Within r²SCAN, LuNi2Pb in #225 is found to have a formation energy of -0.3 eV per atom.
Within PBE, LiSbS2 in R-3m is found to have a ρ_calc of 3.87 g/cm^3, a decomposition energy (negative if stable) of 22 meV atom⁻¹ and a cohesive energy of 3.26 eV per atom.